First-principles data

LAK on r2SCAN geometries run on a-In–Ga–Zn–O with cation ratio In:Ga:Zn = 1:3:2, Ga atom (with a share of the trapped electrons; neighbours O at 1.84, 1.85 and 1.92 Å; nearest metal Ga at 2.51 Å; 1.55 Å from the defect) at an O vacancy (charge 0; the missing O was bonded to 1 In and 3 Ga; nearest metals Ga at 1.4 Å, Ga at 1.5 Å, Ga at 2.4 Å, In at 2.4 Å and Ga at 3.2 Å) (remark: such values missed their lab check; a learned potential made the glass) finished: nuclear quadrupole coupling constant C_Q of ⁷¹Ga = 16.4 MHz, η_Q = 0.24
LAK on r2SCAN geometries run on amorphous InGaZnO4 with a low mass density of 5.53 g cm⁻³, Ga atom (bonded to 4 O; 2.73 Å from the defect) at an O vacancy (charge +2; the missing O was bonded to 1 In, 1 Ga and 1 Zn; nearest metals Zn at 2.4 Å, In at 2.5 Å, Ga at 2.7 Å, Zn at 3.0 Å and In at 3.2 Å) (remark: such values missed their lab check; a learned potential made the glass) finished: nuclear quadrupole coupling constant C_Q of ⁷¹Ga = 19.8 MHz
LAK on r2SCAN geometries run on a-In–Ga–Zn–O with cation ratio In:Ga:Zn = 3:2:1, Ga atom (bonded to 4 O; 3.77 Å from the defect) at an O vacancy holding two H (charge +2; as one H on metal and a hydroxyl; the missing O was bonded to 2 In and 1 Zn; nearest metals In at 1.9 Å, Zn at 2.3 Å, In at 2.6 Å, Ga at 2.9 Å and Ga at 3.3 Å) (remark: such values missed their lab check; a learned potential made the glass) finished: nuclear quadrupole coupling constant C_Q of ⁷¹Ga = -15.5 MHz
LAK on r2SCAN geometries run on Ga2O3 in the amorphous phase, Ga atom (bonded to 4 O at 1.83 to 1.89 Å) (the higher in coupling of 2 such), sample 2, generated by quenching, no defect introduced (remark: such values missed their lab check; a learned potential made the glass) finished: nuclear quadrupole coupling constant C_Q of ⁷¹Ga = 18.4 MHz
HSE06 on r2SCAN geometries run on amorphous In-Ga-Zn oxide (In:Ga:Zn = 2:1:3), Ga atom (bonded to 5 O at 1.86 to 2.33 Å), defect-free, quenched sample 1 (remark: such values missed their lab check; a learned potential made the glass) finished: nuclear quadrupole coupling constant C_Q of ⁷¹Ga = -17.1 MHz
r2SCAN run on amorphous In-Ga mixed oxide with a molar In-to-Ga ratio of 1:1, Ga atom (bonded to 4 O; 3.75 Å from the defect) at interstitial H (charge -1; as a hydroxyl; nearest metals In at 2.4 Å, Ga at 2.5 Å, In at 2.5 Å, In at 2.7 Å and Ga at 3.0 Å) (remark: such values missed their lab check; a learned potential made the glass; metals trap two of the electrons, and in HSE06 such forms are almost never as stable as charge +1; includes a lasting rearrangement of the glass) finished: nuclear quadrupole coupling constant C_Q of ⁷¹Ga = -22.3 MHz, η_Q = 0.24
r2SCAN run on amorphous Ga-Zn oxide (Ga:Zn = 5:1), Ga atom (with a share of the trapped electrons; neighbours O at 1.94, 1.96, 1.96 and 1.98 Å; nearest metal Ga at 2.58 Å; 1.76 Å from the defect) at an O vacancy (charge 0; the missing O was bonded to 2 Ga and 1 Zn; nearest metals Ga at 1.6 Å, Ga at 1.8 Å, Zn at 2.5 Å, Ga at 3.0 Å and Ga at 3.3 Å) (remark: such values missed their lab check; a learned potential made the glass) finished: nuclear quadrupole coupling constant C_Q of ⁷¹Ga = 19.5 MHz, η_Q = 0.36
LAK on r2SCAN geometries run on a-In–Ga–Zn–O with cation ratio In:Ga:Zn = 4:1:1, Ga atom (bonded to 5 O; 2.96 Å from the defect) at an O vacancy holding one H (charge -1; as H on metal; the missing O was bonded to 2 In and 2 Ga; nearest metals Ga at 1.8 Å, Ga at 2.2 Å, In at 2.3 Å, In at 2.3 Å and Ga at 3.4 Å) (remark: such values missed their lab check; a learned potential made the glass; the structure isn't a minimum in HSE06; it may ionize in a larger cell; metals trap two of the electrons, and in HSE06 such forms are almost never as stable as charge +1) finished: nuclear quadrupole coupling constant C_Q of ⁷¹Ga = 24.1 MHz
r2SCAN run on a-In–Ga–Zn–O with cation ratio In:Ga:Zn = 2:1:1, Ga atom (bonded to 4 O; 3.89 Å from the defect) at an O vacancy holding one H (charge +1; as H on metal; the missing O was bonded to 4 In; nearest metals In at 2.0 Å, In at 2.3 Å, In at 2.5 Å, In at 2.7 Å and In at 3.6 Å) (remark: such values missed their lab check; a learned potential made the glass) finished: nuclear quadrupole coupling constant C_Q of ⁷¹Ga = 21.1 MHz, η_Q = 0.07
r2SCAN with semicore states run on amorphous In-Ga mixed oxide with a molar In-to-Ga ratio of 3:1, Ga atom (bonded to 4 O at 1.84 to 1.87 Å), sample 3, generated by quenching, no defect introduced (remark: such values missed their lab check; a learned potential made the glass) finished: nuclear quadrupole coupling constant C_Q of ⁷¹Ga = 12.5 MHz
LAK on r2SCAN geometries run on amorphous In-Ga mixed oxide with a molar In-to-Ga ratio of 1:5, Ga atom (bonded to 5 O; 3.31 Å from the defect) at interstitial H (charge -1; as a hydroxyl; nearest metals Ga at 2.6 Å, Ga at 2.6 Å, Ga at 2.7 Å, Ga at 2.8 Å and Ga at 2.8 Å) (remark: such values missed their lab check; a learned potential made the glass; metals trap two of the electrons, and in HSE06 such forms are almost never as stable as charge +1; includes a lasting rearrangement of the glass; the sign means little, as η is near 1) finished: nuclear quadrupole coupling constant C_Q of ⁷¹Ga = 13.0 MHz
r2SCAN run on a-In–Ga–Zn–O with cation ratio In:Ga:Zn = 2:3:1, Ga atom (bonded to 4 O; 3.31 Å from the defect) at interstitial H (charge -1; as H on metal; nearest metals Ga at 1.6 Å, In at 2.2 Å, Ga at 3.0 Å, Zn at 3.0 Å and Ga at 3.3 Å) (remark: such values missed their lab check; a learned potential made the glass; usually not the lowest form at this charge; includes a lasting rearrangement of the glass) finished: nuclear quadrupole coupling constant C_Q of ⁷¹Ga = 13.2 MHz, η_Q = 0.31